{"compound": "Co1 Ni3 Pt1", "space_group": "R3m", "system": "(11-20) surface, thickness t = 5.1 Å", "method": "PBEsol", "net magnetization [μ_B/atom]": 0.83}
{"compound": "Fe2Al", "space_group": "I4/mmm", "system": "(100) surface, 7.2 Å film", "method": "HSE06", "net magnetization [μ_B/atom]": 1.87}
{"compound": "Co3 Nb2 Ru1", "space_group": "P63/mmc", "system": "(10-10) surface, thickness t = 8.2 Å", "method": "HSE06", "net magnetization [μ_B/atom]": 0.99}
{"compound": "Cu1 K2 O2", "system": "(110) film, around 11 Å in thickness, indices relative to the ordered structure's axes, outermost Cu exchanged for Ni", "method": "HSE06", "net magnetization [μ_B/atom]": 0.30}
{"compound": "N1 U1", "space_group": "Fm-3m", "method": "LDA", "net magnetization [μ_B/atom]": 0.47}
{"compound": "NiCu", "space_group": "I41/amd", "system": "(001) surface, 15.7 Å film", "method": "PBEsol", "net magnetization [μ_B/atom]": 0.12}
{"compound": "Cu2 Mn1 S4 Si1", "space_group": "I-42m", "system": "(100) surface, thickness t = 5.3 Å", "method": "r2SCAN", "net magnetization [μ_B/atom]": 0.62}
{"compound": "Co4 Ga1 In1 Y4", "space_group": "C2", "method": "LDA", "net magnetization [μ_B/atom]": 0.05}
{"compound": "VF3", "space_group": "Pnma", "system": "(001) surface, 7.8 Å film", "method": "HSE06", "net magnetization [μ_B/atom]": 0.50}
{"compound": "clinopyroxene CoGeO3", "system": "(001) surface, thickness t = 4.9 Å", "method": "r2SCAN+rVV10", "net magnetization [μ_B/atom]": 0.60}
{"compound": "Fe4 Sc1 Si2", "space_group": "P42/mnm", "system": "(001) surface, thickness t = 5.6 Å", "method": "HSE06", "net magnetization [μ_B/atom]": 1.59}
{"compound": "Co1 Ni3", "space_group": "I4/mmm", "method": "HISS", "remark": "doubtful: the run may have ended in a false, metastable or unconverged electronic or spin state", "net magnetization [μ_B/atom]": 1.07, "observed": "Co0.25Ni0.75 (alloy, Fm-3m): saturation moment per atom = 0.89 μB"}
{"compound": "VP2S6", "space_group": "R3", "system": "sheet, 2 layers", "method": "rVV10", "net magnetization [μ_B/atom]": 0.11}
{"compound": "Cr2Rh2C", "space_group": "R-3m", "system": "(10-11) surface, 9.3 Å film", "method": "PBEsol", "net magnetization [μ_B/atom]": 0.13}
{"compound": "Ru2 Si2 Sm1", "space_group": "I4/mmm", "system": "(100) surface, thickness t = 4.2 Å", "method": "PBEsol+SOC", "net magnetization [μ_B/atom]": 1.11}
{"compound": "Al4 Ir2 Rh1 Ti1", "space_group": "R-3m", "system": "(11-20) surface, thickness t = 8.5 Å", "method": "HSE06", "remark": "not the ground state", "net magnetization [μ_B/atom]": 0.04}
{"compound": "F1 Fe1 Se1", "space_group": "P3m1", "method": "r2SCAN+rVV10", "net magnetization [μ_B/atom]": 1.21}
{"compound": "MnAg3Pt5", "space_group": "Imm2", "method": "PBEsol", "net magnetization [μ_B/atom]": 0.49}
{"compound": "Fe1 Ir3 Zn2", "space_group": "Cmmm", "system": "(010) surface, thickness t = 12.7 Å", "method": "r2SCAN", "net magnetization [μ_B/atom]": 0.72}
{"compound": "Br1 Nd1 O1", "space_group": "P4/nmm", "method": "HSE06+SOC", "net magnetization [μ_B/atom]": 0.98}
{"compound": "Fe1 Ni4 Pd1", "space_group": "C2/m", "system": "(110) surface, thickness t = 6.4 Å", "method": "LDA", "net magnetization [μ_B/atom]": 0.98}
{"compound": "TiAgIn", "space_group": "C2/m", "system": "(100) surface, 14.3 Å film", "method": "HSE12", "net magnetization [μ_B/atom]": 0.54}
{"compound": "Tl2ReCl2Br4", "space_group": "C2/m", "system": "(001) surface, 11.8 Å film", "method": "r2SCAN", "remark": "not the ground state", "net magnetization [μ_B/atom]": 0.33}
{"compound": "LaFeSi3", "space_group": "I4mm", "system": "(100) surface, 4.1 Å film", "method": "r2SCAN", "net magnetization [μ_B/atom]": 0.56}